Calculations on B6 Hf1 Ta2 (space group P6/mmm) with DFT (PBE) yield a formation energy per atom of -0.78 eV/atom.
With HSEsol, we obtain for cesium lead tribromide (space group Cmcm) a formation energy per atom of -1.35 eV/atom.
With DFT (PBE), we obtain for CsAgNd2Te4 (space group Cmcm) a formation energy per atom of -1.19 eV/atom.
Calculations on Mn1 Pt1 Y1 (space group Imma) with r2SCAN meta-GGA yield a formation energy per atom of -0.83 eV/atom.